Computed values

At the HSE level, an O atom (bonded to 3 Al at 1.75 to 1.99 Å; 1.8 Å into the amorphous Al2O3 from the interface) in a stack of amorphous HfO2 on amorphous Al2O3 (remark: one small model of the interface) shows an oxygen partial atomic charge (IAO scheme, ground state) of -0.91 e.
According to HSE, an added O atom (bonded to 1 H at 0.99 Å, 1 Ga at 1.95 Å and 1 In at 2.25 Å; 4.9 Å into the In0.5Ga0.5As from the interface) at O on As's site with added H (charge 0; 4.4 Å into the In0.5Ga0.5As from the interface) in a stack of Al2O3 on In0.5Ga0.5As(001) (As-term.) (remark: one small model of the interface; the alloy is an ordered stand-in) has an oxygen partial atomic charge (IAO scheme, ground state) of -0.74 e.
According to HSE, an O atom (bonded to 1 H at 0.97 Å, 1 Ga at 1.86 Å and 1 Al at 2.06 Å; bonded to the added H; 0.7 Å into the amorphous InGaZnO4 from the interface) at an O vacancy with added 2 H (charge +4; 1.8 Å into the amorphous InGaZnO4 from the interface) in a stack of a-Al2O3 on a-InGaZnO4 (remark: one small model of the interface; includes a wider rearrangement of the stack; atoms move off their sites; the passivant doesn't stay bonded at the defect; the defect has rebonded away from its first site) has an oxygen partial atomic charge (IAO scheme, ground state) of -0.71 e.
According to HSE, an O atom (bonded to 3 Si at 1.77 to 1.81 Å; 1.8 Å from the defect's centre; 3.7 Å into the amorphous SiO2 from the interface) at a Si dangling bond (backed by three O) (charge +1; 4.0 Å into the amorphous SiO2 from the interface) in a stack of SiO2 on (110) silicon (remark: one small model of the interface; atoms move off their sites) has an oxygen partial atomic charge (IAO scheme, ground state) of -0.83 e.
According to HSE, an O atom (bonded to 1 Si at 1.65 Å and 2 Hf at 2.11 to 2.27 Å; 2.4 Å from the defect's centre; 0.1 Å into the amorphous SiO2 from the interface) at an O vacancy (charge 0; 0.5 Å into the monoclinic HfO2 from the interface) in a stack of interface model of monoclinic HfO2(001) on a-SiO2 (remark: one small model of the interface) has an oxygen partial atomic charge (IAO scheme, ground state) of -0.86 e.
At the HSE level, an O atom (bonded to 3 Al at 1.73 to 1.87 Å; 6.2 Å into the amorphous Al2O3 from the interface) in a stack of Al2O3 on Ga-terminated GaAs(001) (remark: one small model of the interface) shows an oxygen partial atomic charge (IAO scheme, ground state) of -0.89 e.
According to HSE, an O atom (bonded to 3 Al at 1.76 to 1.86 Å; 2.5 Å from the defect's centre; 2.9 Å into the amorphous Al2O3 from the interface at the N face (000-1) of Al0.25Ga0.75N) at an O vacancy (charge +2; 1.1 Å into the amorphous Al2O3 from the interface at the N face (000-1) of Al0.25Ga0.75N) in a stack of Al2O3 on Al0.25Ga0.75N(0001) (remark: one small model of the interface; the glass has partly ordered; includes a wider rearrangement of the stack) has an oxygen partial atomic charge (IAO scheme, ground state) of -0.89 e.
According to HSE, an O atom (bonded to 2 Al at 1.76 to 1.91 Å and 1 In at 2.11 Å; 0.9 Å into the amorphous Al2O3 from the interface) in a stack of a-Al2O3 on a-InGa3Zn2O8 (remark: one small model of the interface) has an oxygen partial atomic charge (IAO scheme, ground state) of -0.88 e.
At the HSE level, an O atom (bonded to 2 Ga at 1.84 to 1.85 Å and 1 In at 2.37 Å; 1.9 Å from the defect's centre; 3.8 Å into the amorphous InGaZnO4 from the interface) at a Ga vacancy with added H (charge 0; 2.8 Å into the amorphous InGaZnO4 from the interface) in a stack of a-SiO2 on a-InGaZnO4 (remark: one small model of the interface; includes a wider rearrangement of the stack) shows an oxygen partial atomic charge (IAO scheme, ground state) of -0.81 e.
According to HSE, an O atom (bonded to 2 Si at 1.59 to 1.60 Å with an angle of 153°; 2.0 Å into the amorphous SiO2 from the interface) in a stack of interface model of monoclinic ZrO2(001) on a-SiO2 (remark: one small model of the interface) has an oxygen partial atomic charge (IAO scheme, ground state) of -0.93 e.
According to HSE, an O atom (bonded to 3 Al at 1.72 to 2.00 Å; 1.9 Å from the defect's centre; 2.9 Å into the amorphous Al2O3 from the interface at the N face (000-1) of GaN) at interstitial H (charge +1; 3.5 Å into the amorphous Al2O3 from the interface at the N face (000-1) of GaN) in a stack of Al2O3 on GaN(0001) (remark: one small model of the interface; the glass has partly ordered; includes a wider rearrangement of the stack) has an oxygen partial atomic charge (IAO scheme, ground state) of -0.90 e.
According to HSE, an O atom (bonded to 1 Si at 1.64 Å and 2 Hf at 2.07 to 2.31 Å; 1.4 Å into the amorphous HfO2 from the SiO2/HfO2 interface nearest the channel's upper face) in a stack of HfO2/SiO2/Si(001) stack with Al doping in the dielectric (remark: one small model of the interface) has an oxygen partial atomic charge (IAO scheme, ground state) of -0.86 e.
At the HSE level, an O atom (bonded to 3 Y at 2.15 to 2.18 Å; 5.2 Å into the amorphous Y2O3 from the interface) in a stack of a-Y2O3 on a-SiO2 (remark: one small model of the interface) shows an oxygen partial atomic charge (IAO scheme, ground state) of -0.79 e.
At the HSE level, an O atom (bonded to 2 Si at 1.62 to 1.63 Å with an angle of 132°; 4.6 Å into the amorphous Si4O5N2 from the interface) in a stack of Si4O5N2 on (001) silicon (remark: one small model of the interface) shows an oxygen partial atomic charge (IAO scheme, ground state) of -0.91 e.
According to HSE, an O atom (bonded to 1 Ga at 1.81 Å and 3 Zn at 2.02 to 2.07 Å; 6.9 Å into the amorphous InGaZn4O7 from the interface) in a stack of a-HfO2 on a-InGaZn4O7 (remark: one small model of the interface) has an oxygen partial atomic charge (IAO scheme, ground state) of -1.14 e.
At the HSE level, an O atom (bonded to 1 C at 1.45 Å and 1 Si at 1.69 Å with an angle of 118°; 4.1 Å from the defect's centre; 0.5 Å into the amorphous SiO2 from the interface at the C face (000-1) of 4H-SiC) at an O vacancy (charge +2; 1.7 Å into the amorphous SiO2 from the interface at the C face (000-1) of 4H-SiC) in a stack of SiO2 on the basal planes of 4H-SiC (remark: one small model of the interface) shows an oxygen partial atomic charge (IAO scheme, ground state) of -0.67 e.